{"formula": "Cl loss from SiCl3CH3* to give SiCl2CH3* and Cl* on Si-terminated C49-TiSi2(021) (a axis shortest, b axis longest)", "xc": "rev-vdW-DF2", "stretched Si-Cl bond length in the TS geometry (bond breaking) [Å]": 2.33, "magnitude of the imaginary vibrational wavenumber at the saddle point, slab kept rigid [cm^-1]": 73, "net charge on the adsorbate at the saddle point (Bader partitioning) [e]": -0.34, "ZPE correction to the forward barrier [eV]": -0.02}
{"formula": "surface reaction SiCl3_ads → SiCl2_ads + Cl_ads on tetragonal MoSi2(110) terminated by both Mo and Si atoms", "xc": "rev-vdW-DF2", "stretched Si-Cl bond length in the TS geometry (bond breaking) [Å]": 2.83, "magnitude of the imaginary vibrational wavenumber at the saddle point, slab kept rigid [cm^-1]": 74, "net charge on the adsorbate at the saddle point (Bader partitioning) [e]": -0.63, "ZPE correction to the forward barrier [eV]": 0.00}
{"formula": "the reaction SiClN(C(CH3)(NCH(CH3)2))(CH(CH3)2)* → SiN(C(CH3)(NCH(CH3)2))(CH(CH3)2)* + Cl* on Ni/Si-terminated NiSi(111)", "xc": "rev-vdW-DF2", "stretched Si-Cl bond length in the TS geometry (bond breaking) [Å]": 2.40, "magnitude of the imaginary vibrational wavenumber at the saddle point, slab kept rigid [cm^-1]": 94, "net charge on the adsorbate at the saddle point (Bader partitioning) [e]": -1.50, "ZPE correction to the forward barrier [eV]": -0.04}
{"formula": "the reaction SiCl3F* → SiCl2F* + Cl* on Ru/Si-terminated CsCl-type RuSi(110)", "xc": "rev-vdW-DF2", "remark": "DFT didn't follow the whole path", "stretched Si-Cl bond length in the TS geometry (bond breaking) [Å]": 2.12, "magnitude of the imaginary vibrational wavenumber at the saddle point, slab kept rigid [cm^-1]": 100, "net charge on the adsorbate at the saddle point (Bader partitioning) [e]": -0.22, "ZPE correction to the forward barrier [eV]": -0.02}
{"formula": "the reaction SiCl3CH3* → SiCl2CH3* + Cl* on Si-terminated NbSi2(10-12)", "xc": "rev-vdW-DF2", "stretched Si-Cl bond length in the TS geometry (bond breaking) [Å]": 2.22, "magnitude of the imaginary vibrational wavenumber at the saddle point, slab kept rigid [cm^-1]": 107, "net charge on the adsorbate at the saddle point (Bader partitioning) [e]": -0.27, "ZPE correction to the forward barrier [eV]": -0.01}
{"formula": "the reaction SiClF2* → SiF2* + Cl* on Si-terminated Mo3Si(110)", "xc": "rev-vdW-DF2", "stretched Si-Cl bond length in the TS geometry (bond breaking) [Å]": 3.23, "magnitude of the imaginary vibrational wavenumber at the saddle point, slab kept rigid [cm^-1]": 38, "net charge on the adsorbate at the saddle point (Bader partitioning) [e]": -0.72, "ZPE correction to the forward barrier [eV]": -0.02}
{"formula": "reaction cyclo[CH(SiCl3)CHCHCHCH]* → cyclo[CH(SiCl2)CHCHCHCH]* + Cl* on Si-terminated TaSi2(10-12)", "xc": "rev-vdW-DF2", "stretched Si-Cl bond length in the TS geometry (bond breaking) [Å]": 3.14, "magnitude of the imaginary vibrational wavenumber at the saddle point, slab kept rigid [cm^-1]": 107, "net charge on the adsorbate at the saddle point (Bader partitioning) [e]": -1.90, "ZPE correction to the forward barrier [eV]": -0.05}
{"formula": "the reaction SiClF3* → SiF3* + Cl* on Ni-terminated δ-Ni2Si(100) (axes b < a < c)", "xc": "rev-vdW-DF2", "stretched Si-Cl bond length in the TS geometry (bond breaking) [Å]": 2.15, "magnitude of the imaginary vibrational wavenumber at the saddle point, slab kept rigid [cm^-1]": 61, "net charge on the adsorbate at the saddle point (Bader partitioning) [e]": -0.26, "ZPE correction to the forward barrier [eV]": -0.03}
{"formula": "decomposition of adsorbed SiCl2N(C(CH3)(NCH(CH3)2))(CH(CH3)2) to adsorbed SiClN(C(CH3)(NCH(CH3)2))(CH(CH3)2) and an adsorbed chlorine atom on the Co/Si-terminated (100) surface of CoSi", "xc": "rev-vdW-DF2", "stretched Si-Cl bond length in the TS geometry (bond breaking) [Å]": 3.53, "magnitude of the imaginary vibrational wavenumber at the saddle point, slab kept rigid [cm^-1]": 41, "net charge on the adsorbate at the saddle point (Bader partitioning) [e]": -0.48, "ZPE correction to the forward barrier [eV]": -0.02}